We ran DFT (r2SCAN) on BaGeTeO6 in P-6c2 and found that its electron mass m* in the basal (ab) plane is 0.47 m_0 and its c-axis electron effective mass is 0.68 m_0.
We ran DFT (r2SCAN) on BaY4Zn5 in P4/mmm and found that its unscreened Drude plasma energy is 3.52 eV, its lowest of the three principal unscreened plasma energies is 2.42 eV, its lowest volume plasmon energy Ep is 11.71 eV, its solar absorptance αs (opaque) is 45 %, its fraction of daylight transmitted by a 10-nm-thick film is 28 % and its hyperbolic spectral bandwidth Δ(ħω) is 0.00 eV.